bare monoclinic HfO$_2$($\bar{1}$11) substrate, ordered monolayer of the carboxylic acid C9H18O2 (R-COOH → RCOO* + H*, R = octyl, H* on a surface anion), 2.29 × 10¹⁴ molecules/cm², 1 per cell / BEEF-vdW on rev-vdW-DF2 geometries (remark: this kind of calculation missed its lab check; such changes were mostly too negative) / ΔΦ (vacuum level shift, no band bending): -1.26 eV
gas-phase reaction Ag(hfac) → Ag + hfac, hfac: hexafluoroacetylacetonato / a collision-limit estimate on PBE0-D3(BJ) (remark: not checked against measurements) / log10 k$_∞$ (s⁻¹), upper bound, 200 °C: -12.5 / log10 k$_∞$ (s⁻¹), upper bound, 300 °C: -7.3 / log10 k$_∞$ (s⁻¹), upper bound, 400 °C: -3.7
SiO2 on Si(001) (model 3), O atom (bonded to 2 Si at 1.63 to 1.65 Å with an angle of 132°; 3.3 Å from the defect's centre; 1.7 Å into the amorphous SiO2 from the interface) at an O vacancy (charge 0; 0.4 Å into the Si from the interface) in a stack / PBEsol ΔSCF on HSE06 geometries (remark: atoms' shifts narrowly missed their lab check; one small model of the interface) / O 1s chemical shift relative to the same atom in the absence of the defect: 0.03 eV / initial-state component of the O 1s CLS vs. the same atom in the defect-free cell: 0.06 eV / final-state component of the O 1s CLS vs. the same atom in the defect-free cell: -0.03 eV
AlMe2Cl adsorbed on bare CoSi2(111), ending in a Si-Co-Si trilayer, not dissociated, surface concentration 0.91E14 cm-2 / rev-vdW-DF2 (remark: not checked against measurements; at best metastable, as a reacted form is lower in r2SCAN+rVV10) / E$_{ads}$ (vs. ½ [AlMe2Cl]2): -0.53 eV